Calculated properties

Co9EuSi2 [I4_1/amd] by DFT (r2SCAN) (remark: doubtful) → density of states within about 0.4 eV of the Fermi energy 1.373 states/eV per atom, spin polarization ratio near the Fermi energy -5.31 %
MoN [P6_3/mmc], point defect S_N, 1 out of 16 by DFT (LDA) → density of states within about 0.4 eV of the Fermi energy 0.439 states/eV per atom
YCI, point defect Te_I in a sheet, 1 out of 8 by DFT (PBE) → density of states within about 0.4 eV of the Fermi energy 0.262 states/eV per atom
AuInTe2 [R3m], Sb substituting for Te (next to 3 Au and 1 In), 1 in 14 by DFT (PBEsol) (remark: doubtful) → density of states within about 0.4 eV of the Fermi energy 0.208 states/eV per atom
SiGe [C2/c] by DFT (LDA) → density of states within about 0.4 eV of the Fermi energy 0.172 states/eV per atom
β-tin-type InSb [I-4m2] by DFT (PBE) → density of states within about 0.4 eV of the Fermi energy 0.446 states/eV per atom
Zr4Si5Ge3 [Cm] by PW91 → density of states within about 0.4 eV of the Fermi energy 0.268 states/eV per atom, enthalpy of mixing ΔH_mix from the Cmcm end members ZrGe2 and ZrSi2 15.76 meV/atom
MoGeSi [I4mm], Ga substituting for Si, 1 in 9 by DFT (PBEsol) (remark: doubtful) → density of states within about 0.4 eV of the Fermi energy 0.209 states/eV per atom
Ag3Co3Sb2 [P4mm] by DFT (PBE) → density of states within about 0.4 eV of the Fermi energy 0.866 states/eV per atom, spin polarization ratio near the Fermi energy -46.84 %, largest atomic spin magnetic moment 1.589 Bohr magnetons
HfZrSiGe [Pmn21] by DFT (LDA) → density of states within about 0.4 eV of the Fermi energy 0.286 states/eV per atom
TiZrN2 [P2/m], point defect Hf_Zr (site 3 of 3), x_Hf = 25% by r2SCAN+rVV10+SOC → density of states within about 0.4 eV of the Fermi energy 0.366 states/eV per atom
AlMgB4 [Immm], point defect Cd_Al, 1 out of 4 by DFT (r2SCAN) → density of states within about 0.4 eV of the Fermi energy 0.156 states/eV per atom